First-principles data

Crystal, Symmetry, System, Functional, Remark, Result
GaNb, I41/amd, "(101) surface plane, 10.7 Å thin film", DFT-LDA, -, mean density of states in a window of roughly ±0.2 eV centred on E_F 0.580 states/eV per atom
ZnPd2Fe, P4/mmm, "(110) surface plane, 7.8 Å thin film", r²SCAN, -, mean density of states in a window of roughly ±0.2 eV centred on E_F 0.504 states/eV per atom; near-E_F spin polarization -61.58 %; highest spin moment of any atom 3.342 μB
TaZrC2, -, "(010) film, thickness t ≈ 9 Å", GGA-PBEsol, -, mean density of states in a window of roughly ±0.2 eV centred on E_F 0.198 states/eV per atom
ZnAg2Ca3, Cmmm, "(100) surface plane, 7.7 Å thin film", r²SCAN, -, mean density of states in a window of roughly ±0.2 eV centred on E_F 0.852 states/eV per atom
Sn2Pd2La, C2/m, "(010) surface plane, 13.6 Å thin film", v2-sregTM, -, mean density of states in a window of roughly ±0.2 eV centred on E_F 0.563 states/eV per atom
InMgCa, Pnma, "(100) surface plane, 7.7 Å thin film", AM05, -, mean density of states in a window of roughly ±0.2 eV centred on E_F 0.538 states/eV per atom
InPt2Mg, I4/mmm, "(100) surface plane, 10.4 Å thin film", HISS, -, mean density of states in a window of roughly ±0.2 eV centred on E_F 0.311 states/eV per atom
TaNb3C2, Pmn21, "(100) surface, 7.7 Å film", HSE, -, mean density of states in a window of roughly ±0.2 eV centred on E_F 0.431 states/eV per atom
L12 Sn3U, -, -, HSE, not the ground state, mean density of states in a window of roughly ±0.2 eV centred on E_F 0.629 states/eV per atom
Ga5NiPdSr, Imm2, "(010) surface plane, 10.7 Å thin film", BEEF-vdW, -, mean density of states in a window of roughly ±0.2 eV centred on E_F 0.504 states/eV per atom
Ti3B4, Immm, "(010) surface plane, 8.1 Å thin film", r²SCAN, -, mean density of states in a window of roughly ±0.2 eV centred on E_F 0.589 states/eV per atom
GaAg3Sr, I4mm, "(100) surface plane, 9.4 Å thin film", HISS, doubtful, mean density of states in a window of roughly ±0.2 eV centred on E_F 0.282 states/eV per atom
FeHf4Si, P4/mcc, "(110) surface plane, 9.0 Å thin film", r2SCAN+rVV10, -, mean density of states in a window of roughly ±0.2 eV centred on E_F 0.927 states/eV per atom
Pt2Fe, P-62m, "(10-10) surface plane, 19.1 Å thin film", r²SCAN, -, mean density of states in a window of roughly ±0.2 eV centred on E_F 0.621 states/eV per atom; near-E_F spin polarization -55.78 %; highest spin moment of any atom 3.465 μB
Cu2Co, P2/m, "(001) surface plane, 6.2 Å thin film", r²SCAN, -, mean density of states in a window of roughly ±0.2 eV centred on E_F 0.492 states/eV per atom; near-E_F spin polarization -32.00 %; highest spin moment of any atom 1.952 μB
AlGa2Zr6, P-62m, "(10-10) surface plane, 19.5 Å thin film", HSEsol, -, mean density of states in a window of roughly ±0.2 eV centred on E_F 0.932 states/eV per atom